Calculated properties

hybrid DFT (HSE06) run on an adatom of Te on free-standing monolayer 2H-WTe2 finished: favoured charge state q for EF in the middle of the gap = 0.00 e, sole stable charge state = 0.00 e
harmonic transition-state theory on r2SCAN+rVV10//rev-vdW-DF2 run on Hf(CH3)2(ads) → Hf(CH2)(CH3)(ads) + H(ads) on HfN(100) with mixed Hf/N termination (remark: the same calculation in rev-vdW-DF2 missed its lab check on barriers; the program warned about an electronic state; the barrier may be too low, as DFT didn't follow the whole path) finished: log10(k1/s⁻¹), forward step, T = 200 °C = 6.5, log10(k1/s⁻¹), forward step, T = 300 °C = 7.6, log10(k1/s⁻¹), forward step, T = 400 °C = 8.4, base-10 logarithm of the per-site reverse rate constant in s⁻¹ at 300 °C and unit coverages = 5.0